Simulation summary

Q: What does RPBE give for Cu at the symmetric [1-100] tilt grain boundary with (11-21) boundary plane in hcp Ru (one solute atom per 0.84 nm²) (remark: the same calculation in r2SCAN missed its lab check)?
A: The E_seg,min (from a bulk Ru substitutional site, negative if bound) is -0.50 eV.